Calculated properties

- zinc-blende Sn0.5Ge0.5: PBE volume 30.6 Å^3/atom
- Rb5H4Cl(001) slab [I4/mmm], slab thickness = 9.3 Å: HSE06@PBE calculated energy gap 3.46 eV
- chalcopyrite copper indium diselenide(110) slab, slab thickness = 6.2 Å: PBE E_surf 0.30 J/m²
- PbCaSr2O [P4/mmm]: PBE+D3(BJ) formation energy per atom -1.55 eV per atom
- CuNi [C2/m]: PBEsol unit-cell edge length a 8.198 Å, lattice parameter b 2.475 Å, c lattice constant 4.308 Å, theoretical density 9.429 g/cm^3, mean nearest-neighbour distance 2.439 Å, interaxial angle β in the conventional cell 99.96 degrees
- T′-lanthanum cuprate: PBEsol (remark: doubtful: it includes the strain energy of another functional's geometry) formation energy per atom -2.76 eV per atom
- W2TaGe2Si4(010) slab [Cm], slab thickness = 6.9 Å: r2SCAN calculated energy gap 0.00 eV
- ordered Ge0.9Si0.1 [R3m], As_Ge (site 4 of 9), 1 out of 36: PET-MAD-S 1.6 (machine-learned potential) substitution energy 0.38 eV